DFT results

* α-quartz GeO$_2$ [P3$_1$21], sulfur dopant on an oxygen site, charge +1, spin 1/2, about C1 symmetry, nucleus: O with 2 Ge at 1.74 to 1.75 Å, 2.98 Å from the atom with the most spin: HSE06 (remark: a lower, rearranged state exists) p-projected spin magnetization within the atom's PAW sphere 0.023 electrons
* TiAl [P4/mmm], freestanding 1.39-nm-thick (111)-oriented thin film, hkl in the 4-atom cell basis, number of atomic layers = 6: r2SCAN (remark: a lower magnetic state may have been missed; magnetic here, unlike the bulk, perhaps spuriously) Fermi-level DOS per atom 0.583 states/(eV atom)
* ordered Hf$_{0.5}$Zr$_{0.5}$O$_2$ [Pc], yttrium–yttrium complex (Y$_\text{Hf}$–Y$_\text{Zr}$), polar orthorhombic phase, Hf and Zr in alternate (001) planes, charge 0, atom: Y with 7 O at 2.17 to 2.38 Å, part of the defect: HSE06 ΔSCF on r2SCAN geometries (remark: such values missed their lab check, which had only other elements) Y 3d binding energy minus that of yttrium substituting for hafnium in charge state -1 0.18 eV
* α-cristobalite SiO2(101) with 4.9 F per nm², ligand transfer F* + Htfac → tfac* + HF (tfac = trifluoroacetylacetonate), which hands tfac to a top Si atom (originally bonded to 3 O and 1 F), 1.63 nm² cell: RPBE//r2SCAN+rVV10 (remark: r2SCAN+rVV10 missed its lab check on barriers) E$_a$ from the adsorbed state 1.60 eV, saddle-point energy relative to the separated reactants 1.87 eV, energy barrier of the back reaction from the adsorbed products 0.06 eV
* ZnTe (F-43m) with Na on 1.56% of the Zn sites (2.8×10²⁰ cm⁻³), periodic array of neutral dopants, at the undoped r2SCAN+rVV10 lattice, no spin-orbit coupling: TASK on r2SCAN geometries (remark: the same calculation in HSE06 missed its lab check) optical bandgap increase with E$_F$ lowered rigidly in the undoped host bands to give the same hole count 0.199 eV, m$_{opt}$ (pristine host, rigid-band model, equal hole density) 0.507 m_e, ħω_p (unscreened, undoped host in the RBA, equal hole density) 0.869 eV
* a-InGaZnO$_4$ surface at a coverage of 6.9 OH/nm², band of the O-H stretch of hydrogen-bonded OH bonded to Sn (one mode per cell) at the reacting site after the step O-SnMe3* + H2O → O-SnMe2(OH)* + CH4 (earlier: SnMe4 binds at O-H and loses Me as CH4), cell covering 1.2 square nanometres: r2SCAN+rVV10 (remark: one small patch, and a learned potential made the glass; the product may have lower forms) average length of the stretching bonds 0.981 Å, longitudinal Cartesian force constant between the bonded atoms 41.1 eV/Å², H···O hydrogen-bond length 1.83 Å
* zinc blende Zn0.67Mg0.33O with uncompensated vacancies on 4.17% of the O sites, σ = 0, single SQS configuration, Zn$_{32}$Mg$_{16}$O$_{46}$: r2SCAN+rVV10 ECN of Zn 3.7, mean interatomic distance from Zn to its bonded neighbors 1.972 Å, ECN of Mg 4.0, mean interatomic distance from Mg to its bonded neighbors 1.957 Å, ECN of O 4.0, mean interatomic distance from O to its bonded neighbors 1.966 Å
* (2×2) adatom and rest-atom reconstruction of bare Si(111), C atom (bonded to H and 2 C; C-C 1.34 to 1.48 Å; one of 2 alike) of intact adsorbed aniline, θ = 0.65 nm⁻²: HSE06 ΔSCF on r2SCAN+rVV10 geometries (remark: not checked against measurements; the real surface's full reconstruction is left out; less sure, as electrons probably drifted into a level that the hole pulls down) core-level C 1s binding-energy shift relative to C bonded to H and 2 C in gaseous aniline, a mean over 2 such atoms -1.08 eV
* antipolar Pbca-HfO$_2$ with 12.5% of the host cations replaced by cerium, film constrained in plane to the (111) net of the polar phase, biaxially strained by +2%, own lowest-energy orientation, alloy modeled by one Hf$_{28}$Ce$_4$O$_{64}$ SQS: r2SCAN+rVV10 average AIM (Bader) charge of Ce 2.41 e, average AIM (Bader) charge of Hf 2.73 e, average AIM (Bader) charge of O -1.35 e
* MoP [P$\bar{6}$m2], iron dopant on a phosphorus site, rich limits from the elemental reference phases or the onset of spontaneous vacancy formation, neglecting secondary compound phases: PBEsol on r2SCAN geometries (remark: not checked against measurements) defect formation energy of dissolved Fe, Mo-rich chemical potentials, bulk Fe reference 1.84 eV, defect formation energy of dissolved Fe, P-rich chemical potentials, bulk Fe reference 3.37 eV
* intermediate complex in the ligand exchange Co(CH$_2$CHCH$_2$)(CO)$_3$ + Al(CH$_3$)$_3$ → Co(CH$_3$)(CO)$_3$ + Al(CH$_2$CHCH$_2$)(CH$_3$)$_2$ in the gas phase, 2S+1 = 1, both reactant-side and product-side bonds present: r2SCAN-D4//ωB97X-D3(BJ) (remark: not checked against measurements) H − H(separated reactants) at 298 K 53.7 kJ mol⁻¹
* cassiterite (SnO$_2$), zinc–vacancy complex (Zn$_\text{Sn}$–V$_\text{O}$), charge +1, spin 1/2, about Cs symmetry, nucleus: Sn with 6 O at 2.06 to 2.08 Å, 4.82 Å from the atom with the most spin, mean of 2 alike: PBEsol on HSE06 geometries net unpaired spin inside the atomic Voronoi polyhedron 0.000 electrons
* diffusion of the pair of substitutional Cl and a vacancy on N sites along the (10-12) twin boundary in WC-type TaN: PBEsol (remark: not checked against measurements; not relaxed in its magnetic state) minimum migration barrier over directions, relative to the bulk value -0.28 eV, migration barrier in the easiest direction minus the bulk's, plus the segregation energy -4.63 eV
* 3C-GaP, silicon–vacancy complex (Si$_\text{Ga}$–V$_\text{Ga}$), charge 0, spin 1, about Cs symmetry, nucleus: P with 3 Ga at 2.35 Å, with the most spin, mean of 2 alike: HSE06 net unpaired spin inside the atomic Voronoi polyhedron 0.609 electrons, s contribution to the site's PAW-sphere spin magnetisation 0.028 electrons, p-projected spin magnetization within the atom's PAW sphere 0.322 electrons, d-orbital spin population in the atom's PAW sphere -0.001 electrons
* amorphous Ga-Zn-O with Ga:Zn = 2:1, O atom (bonded to 1 Ga and 2 Zn; 2.78 Å from the defect) at an O vacancy (charge +2; the missing O was bonded to 2 Ga and 1 Zn; nearest metals Zn at 2.2 Å, Ga at 2.7 Å, Ga at 3.3 Å, Ga at 3.5 Å and Zn at 3.5 Å): r2SCAN (remark: such values missed their lab check; a learned potential made the glass) ¹⁷O quadrupole coupling constant (C_Q) 5.09 MHz, asymmetry parameter of the nuclear quadrupole interaction 0.64
* CCHCH$_2$CHCCHCHC* → CCHCHCHCCHCHC* + H* on Pt(111): r2SCAN+rVV10//rev-vdW-DF2 (remark: the same calculation in rev-vdW-DF2 missed its lab check) forward activation barrier from the adsorbed reactant 1.13 eV